DFT results

Formula & Symmetry & Theory & Remark & Magnetic moment [μB/atom] \\
\hline
CaSrNCl & R3m & r²SCAN+rVV10 & - & 0.00 \\
NiCo$_7$Ge$_{16}$ & Fm$\bar{3}$m & r²SCAN & - & 0.00 \\
HfZrS3 & C2/m & r²SCAN & - & 0.00 \\
Ru$_2$LaCaGe$_2$ & Pmma & r²SCAN & - & 0.00 \\
AlHf$_2$C & Cmcm & r²SCAN & - & 0.00 \\
Ti$_5$N$_6$ & P3 & r²SCAN & - & 0.00 \\
InAu$_3$Sb$_2$ & I4/mmm & r²SCAN & - & 0.00 \\
Bi$_2$BaSe$_4$ & Imma & r²SCAN & - & 0.00 \\
Zr3Ti2Ge3 & P63/mcm & r²SCAN & - & 0.00 \\
Sr$_3$ONF & Imm2 & r²SCAN & - & 0.00 \\
Ta6Nb3Hg3N4 & P-31m & GGA-PBEsol & - & 0.00 \\
PbPd$_5$RhMg$_5$ & Pmmm & r²SCAN & - & 0.00 \\
Cu$_5$Ni$_{27}$Ge$_{31}$B$_2$ & Pm & r²SCAN & - & 0.00 \\
TlSc$_3$B$_5$ & R$\bar{3}$m & r²SCAN & - & 0.00 \\
Sr$_4$BaO$_5$ & P$\bar{3}$m1 & r²SCAN & - & 0.00 \\
BaZn3Al2 & Pnma & LDA & - & 0.00 \\
Ni3Te4 & P-3m1 & r²SCAN & the magnetic order is undecided & 0.00 \\
CoKO$_2$ & P4/nmm & r²SCAN+U & the magnetic order is undecided & 0.00 \\
ZrMnN$_2$ & Pnma & HSE & - & 0.00 \\
NbZr$_2$Ge$_2$ & Immm & r²SCAN & - & 0.00 \\
Pb7SnTe8 & Fm-3m & r²SCAN+rVV10 & - & 0.00 \\
Zn$_3$Sb$_2$O$_3$F$_6$ & I$\bar{4}$3m & HSE & - & 0.00 \\
V$_3$PdZn$_4$Mg$_{24}$O$_{32}$ & Immm & r²SCAN+U & the magnetic order is undecided & 0.05 \\
HfZr2N4 & Cmcm & r²SCAN & - & 0.00 \\